crystal  symmetry  system  measured  functional  remark  result
NaCl-type CaSe(001) surface  -  11.9 Å slab  -  BLYP  -  ionization energy 4.60 eV
TiFe  Pm-3m  (110) surface, 4.1 Å film  -  WC  -  work function 4.34 eV
Na3 O4 Sb1  P2/c, no. 13  N dopant on an O site (5-fold site), 6.25% N-doped  -  PBE+D3  -  net spin moment of the cell 1 μB; largest spin moment on one atom 0.641 μB
α-CdSO4  Pmn2_1, no. 31  -  -  PBE+D3(BJ)  -  theoretical widest gap near the Fermi level 3.379 eV; theoretical gap between filled and empty levels 3.379 eV
C1 Ge1 Si2  P-4m2, no. 115  -  -  GGA-PBE  -  volume 15.4 Å³/atom
Hf1 Pt1 Si1  Pnma, no. 62  neutral Hf interstitial, periodic cell with 24 atoms  -  GGA-PBE  -  largest shift of a host atom 2.018 Å
B4 Fe5 Ni3  Pm, no. 6  -  -  r²SCAN  -  density of states within about 0.4 eV of the Fermi level 0.490 states/eV per atom; spin polarisation near the Fermi level -46.54 %; largest spin moment on one atom 2.503 μB
MoSSe  P-6m2  neutral Mo vacancy (next to 6 Se), 24-atom cell, from the pure elements  -  rVV10  -  formation energy 4.43 eV
N3 Nb1 Ti2(001) surface  I4/mmm, no. 139  12.9 Å slab  -  revPBE  -  density of states within about 0.2 eV of the Fermi level 0.481 states/eV per atom
Ge8 S4 Se1 Te3  Cm, no. 8  -  -  rev-vdW-DF2  -  mean distance from Se to its 3 nearest neighbours 2.611 Å; mean distance from Te to its 3 nearest neighbours 2.781 Å
HfTi2VO8  P2/m  neutral O vacancy (next to 2 Ti and 1 V), 24-atom cell  -  GGA-PBEsol  -  net spin moment of the cell 4 μB
Ta2WN3  P-62m  (10-10) surface, 17.9 Å film  -  GGA-PBEsol  -  density of states within about 0.2 eV of the Fermi level 0.422 states/eV per atom
Ir1 Ru1(10-10) surface  P-3m1, no. 164  4.7 Å slab  -  GGA-PBEsol  -  density of states within about 0.2 eV of the Fermi level 1.042 states/eV per atom
ordered W0.8Mo0.2N  P-6m2, no. 187  neutral N vacancy defect (site 2 of 3), 40-atom cell, chemical potentials of the pure elements  -  AM05  doubtful: it includes the strain energy of another functional's geometry  formation energy 0.38 eV
Al1 Ga1 La1 O6 Sc1  R3, no. 146  -  -  r²SCAN  -  volume 10.9 Å³/atom
Ni1 Sb2(010) surface  Pnnm, no. 58  15.7 Å slab  -  GGA-PBEsol  -  mean distance to the nearest neighbour 2.492 Å; distance between the film's outermost nuclei 14.36 Å; shortest distance between two atoms 2.444 Å
Co3 Ir3 Mo1 Ti1  Pm, no. 6  -  -  r²SCAN  -  formation energy -0.29 eV/atom
SnGe2STe2  Cm  (010) surface, 8.4 Å film  -  r2SCAN+SOC  doubtful: it includes the strain energy of another functional's geometry  surface energy 0.25 J/m2
Cd2 Ge1 O6 Si1  R3, no. 146  -  -  r²SCAN  -  theoretical widest gap near the Fermi level 2.729 eV; theoretical gap between filled and empty levels 2.729 eV
Al2 In1 O6 Sc1  R3, no. 146  -  -  GGA-PBEsol  -  elastic Debye temperature 673.3 K
Hf1 O8 Si2 Zr1  C2/m, no. 12  neutral O vacancy defect (site 4 of 4), periodic cell with 36 atoms  -  GGA-PBEsol  -  largest shift of a host atom 0.277 Å
Mo1 Se4 Ta1  P-6m2, no. 187  Bi dopant on a Se site (next to 3 Mo), substituted fraction x = 1/16  -  r2SCAN+rVV10  doubtful  density of states within about 0.4 eV of the Fermi level 0.492 states/eV per atom
Au1 Cu3 Pb2 Zr3  P-62m, no. 189  -  -  optB88-vdW  doubtful: the cell and its end members may not have kept one structure  energy of mixing from Zr3Cu4Pb2 and Zr3Au4Pb2 in the P-62m structure -25.29 meV/atom
Co1 Ir1 Ru2(100) surface  I4/mmm, no. 139  5.6 Å slab  -  GGA-PBE  -  work function 4.98 eV
ordered Ga0.8Al0.2Sb  Cm, no. 8  P dopant on a Sb site (site 1 of 5), substituted fraction x = 1/15  -  LDA  doubtful: it includes the strain energy of another functional's geometry  substitution energy -0.34 eV
Ba2CaPbO  P4/mmm  -  -  GGA-PBE  -  volume 30.8 Å³/atom
Si3GeO8  Cmmm  Al substituting for Si (site 2 of 2), 1 in 6  -  LDA  doubtful: it includes the strain energy of another functional's geometry  substitution energy 1.07 eV
Rh2 Sn1(100) surface  Pnma, no. 62  11.0 Å slab  -  GGA-PBEsol  -  surface energy 1.75 J/m2
Fe2 Ni3  C2/m, no. 12  -  Fe0.4Ni0.6 (alloy, Fm-3m): saturation moment per atom 1.45 μB  LDA  -  net magnetic moment 1.30 μB/atom
Cd1 Mg2 O5 Zn2  Cm, no. 8  neutral Mg vacancy defect (site 2 of 2), 30-atom cell, chemical potentials of the pure elements  -  MACE-MPA-0 (machine-learned potential)  -  formation energy 7.02 eV
In3 Sb1  Pm-3m, no. 221  -  -  LDA  -  density of states within about 0.4 eV of the Fermi level 0.480 states/eV per atom
Ba1 O6 Sr1 Ti1 Zr1  F-43m, no. 216  -  -  r²SCAN  -  mean electron effective mass 0.65 m_e